Formula & Space group & System & Theory & Remark & Substitution energy [eV] \\
\hline
rock-salt AgCl & - & I on the Cl site, 1 in 16 & PET-MAD-S 1.6+D3(BJ) (machine-learned potential) & - & 0.51 \\
fluorite CeO$_2$ & - & Zr on the Ce site, 1 in 8 & TPSS & doubtful: it includes the strain energy of another functional's geometry & 0.54 \\
CdSn$_5$O$_6$ & #25 & F on the O site (site 1 of 4), 1 in 12 & rVV10 & - & -0.78 \\
YScIn$_2$N$_4$ & #160 & Ba on the Y site, 1 in 4 & PBE & doubtful: it includes the strain energy of another functional's geometry & 5.36 \\
Fe & #225 & substitutional Cu dopant, 1 in 27 & MACE-MPA-0 (machine-learned potential) & - & 0.42 \\
SnGe$_2$SeTe$_2$ & #156 & Ga on the Ge site (3-fold site), 1 in 8 & optB88-vdW & - & -0.04 \\
Cu$_3$Al & #123 & Cd on the Al site, 1 in 8 & PBE & - & 0.96 \\
elpasolite-type Cs$_2$KAgF$_6$ & - & Rb on the K site, 1 in 4 & PET-OMat-S (machine-learned potential) & - & 0.25 \\
GaB$_5$As$_6$ & #8 & Si on the As site (site 5 of 6), 1 in 18 & MACE-MPA-0 (machine-learned potential) & - & 0.50 \\
GaIn$_3$O$_6$ & #146 & Ge on the Ga site, 1 in 4 & PBEsol & - & 1.03 \\
KMo$_3$Se$_3$ & #176 & Cl on the Se site, 1 in 12 & PET-OMAD-S (machine-learned potential) & - & 0.25 \\
MgSiO$_3$ & #155 & Ga on the Si site, 1 in 8 & PET-OMat-S (machine-learned potential) & - & 3.22 \\
Na2Li2Ba3SrH12 & P-4m2 & Hg substituting for Li, 1 in 4 & PBE+D3(BJ) & doubtful: it includes the strain energy of another functional's geometry & 3.44 \\
cubic SrTiO$_3$ & - & Ta on the Ti site, 1 in 8 & PBE & doubtful & 0.50 \\
Hf$_2$SSe$_2$Te & #156 & Cl on the S site, under +1.2% of biaxial strain in the (0001) plane (on the ordered crystal's own axes), 1 in 4 & rSCAN & doubtful: it includes the strain energy of another functional's geometry & 0.24 \\
Sn$_3$Si$_7$ & #160 & Bi on the Sn site (site 2 of 3), 1 in 12 & PET-OMat-S (machine-learned potential) & - & 1.00 \\